Simulation summary

At the PET-OMat-S (machine-learned potential) level, bcc La (at p = 2 GPa) shows an elastic constant C11 of -29.77 GPa, an elastic constant C12 of 46.32 GPa and an elastic constant C44 of 12.25 GPa. Measurements on La (bcc, Im-3m) at ambient pressure find a C44 of 10 GPa (bcc phase, stabilised by temperature).